Calculations on a neutral Ag antisite on the Au site in Au-Ag-In compound AuAgIn in I4mm, #107 (27 atoms per supercell) with AM05 yield a density of states within about 0.4 eV of the Fermi energy of 0.327 states/eV per atom.

Calculations on a neutral N interstitial in Zr2Rh3Si in R-3m (24-atom cell) with HISS yield a density of states within about 0.4 eV of the Fermi energy of 0.352 states/eV per atom.

With DFT-r2SCAN, we obtain for a Li-on-Au substitution in La-Au-Ag compound La3Au2Ag3 in P31m, #157 (substitution level 1/6) a density of states within about 0.4 eV of the Fermi energy of 0.768 states/eV per atom.

Calculations on La3Cu in Pnma with DFT-PBEsol yield a density of states within about 0.4 eV of the Fermi energy of 1.314 states/eV per atom.

Calculations on the Ba-Sr-Mg compound Ba2Sr8Mg in C2/m, #12 with DFT-HSE06 yield a density of states within about 0.4 eV of the Fermi energy of 1.168 states/eV per atom.

With HSEsol+SOC, we obtain for the Sr-Rh-Zn compound SrRhZn in Pnma, #62 a density of states within about 0.4 eV of the Fermi energy of 0.364 states/eV per atom.

Calculations on BaMg2AgSi in I4mm with r²SCAN+SOC yield a density of states within about 0.4 eV of the Fermi energy of 0.419 states/eV per atom.

With r²SCAN+rVV10, we obtain for a Zr-on-Sc substitution (site 2 of 4) in Sc-Co-Ag compound Sc6CoAg2 in Amm2, #38 (substitution level 1/18) a density of states within about 0.4 eV of the Fermi energy of 1.269 states/eV per atom.